Calculated properties

Crystal & Symmetry & Functional & Remark & Result \\
\hline
BaMoS₃ & No. 221 & DFT (PBEsol) & doubtful & transverse speed of sound in a polycrystal 2.715 km/s; elastic Debye temperature 326.6 K \\
BaCa₂Al₂Ga₂ & No. 166 & PET-OMat-S (machine-learned potential) & - & bulk modulus 32 GPa \\
K₂TaBr₆ & No. 225 & DFT-LDA & - & volume 28.0 Å³/atom \\
W₂Co₃Cu & No. 166 & hybrid DFT (HSE06) & - & lowest optical phonon at the zone centre (negative if imaginary) 116.5 cm⁻¹ \\